Computed values

Formula  Space group  Functional  Result  experimental value
K3Ba2PuO6  No. 12  r2SCAN shifted to the HSE06 gap  long-wavelength refractive index 1.81; high-frequency relative permittivity 3.29; RI at 589 nm 1.85; optical birefringence (λ → ∞) 0.057; birefringence at a wavelength of 589 nm 0.062; Abbe number (νd) 34  -
BiNiSc2O6  No. 146  r2SCAN+U shifted to the HSE06 gap  long-wavelength refractive index 2.59; high-frequency relative permittivity 6.73; RI at 589 nm 2.69; optical birefringence (λ → ∞) 0.241; birefringence at a wavelength of 589 nm 0.581; E_onset (direct absorption, α = 1/μm) 1.21 eV  -
Cs2UO2Cl4  C2/m  r2SCAN+rVV10 shifted to the HSE06 gap  long-wavelength refractive index 1.72; high-frequency relative permittivity 2.97; RI at 589 nm 1.75; optical birefringence (λ → ∞) 0.021; birefringence at a wavelength of 589 nm 0.037; Abbe number (νd) 34  refractive index 1.614 (at 589 nm, least principal value)
C42H22N8O2  No. 5  r2SCAN+rVV10 shifted to the HSE06 gap  long-wavelength refractive index 1.93; high-frequency relative permittivity 3.74; RI at 589 nm 1.96; optical birefringence (λ → ∞) 0.373; birefringence at a wavelength of 589 nm 0.563; E_onset (direct absorption, α = 1/μm) 1.52 eV  -
LaMgON  No. 29  r2SCAN shifted to the HSE06 gap  long-wavelength refractive index 2.24; high-frequency relative permittivity 5.00; RI at 589 nm 2.37; optical birefringence (λ → ∞) 0.088; birefringence at a wavelength of 589 nm 0.148; E_onset (direct absorption, α = 1/μm) 2.64 eV  -
Ca2AgWO6  No. 1  r2SCAN shifted to the HSE06 gap  long-wavelength refractive index 2.42; high-frequency relative permittivity 5.84; RI at 589 nm 1.99; optical birefringence (λ → ∞) 0.454; birefringence at a wavelength of 589 nm 1.009; E_onset (direct absorption, α = 1/μm) 1.91 eV  -
InTe  No. 12  r2SCAN+rVV10 shifted to the HSE06 gap  long-wavelength refractive index 3.63; high-frequency relative permittivity 13.1; RI at 589 nm 4.78; optical birefringence (λ → ∞) 0.595; birefringence at a wavelength of 589 nm 1.851; E_onset (direct absorption, α = 1/μm) 1.03 eV  -
C12H6F2N2O2  P-1  r2SCAN+rVV10 shifted to the HSE06 gap  long-wavelength refractive index 1.81; high-frequency relative permittivity 3.29; RI at 589 nm 1.88; optical birefringence (λ → ∞) 0.516; birefringence at a wavelength of 589 nm 0.594; Abbe number (νd) 16  -
LaF3  No. 185  r2SCAN shifted to the HSE06 gap  long-wavelength refractive index 1.59; high-frequency relative permittivity 2.51; RI at 589 nm 1.59; optical birefringence (λ → ∞) 0.002; birefringence at a wavelength of 589 nm 0.002; Abbe number (νd) 110  LaF3 (P-3c1): refractive index 1.6 (single crystal, at 550 nm, birefringent)
Ba4Tb2Cd3S10  No. 36  r2SCAN+rVV10 shifted to the HSE06 gap  long-wavelength refractive index 2.33; high-frequency relative permittivity 5.41; RI at 589 nm 2.45; optical birefringence (λ → ∞) 0.031; birefringence at a wavelength of 589 nm 0.041; Abbe number (νd) 14  -
Cs2KRuF6  Fm-3m  r2SCAN shifted to the HSE06 gap  long-wavelength refractive index 1.55; high-frequency relative permittivity 2.40; RI at 589 nm 1.56; E_onset (direct absorption, α = 1/μm) 7.22 eV; calculated absorption onset relative to the band gap 4.57 eV; E_onset (direct absorption, α = 10/μm) 7.39 eV  -
BiWO4F  C2/m  r2SCAN shifted to the HSE06 gap + spin-orbit coupling  long-wavelength refractive index 1.92; high-frequency relative permittivity 3.68; RI at 589 nm 1.97; optical birefringence (λ → ∞) 0.017; birefringence at a wavelength of 589 nm 0.023; Abbe number (νd) 27  -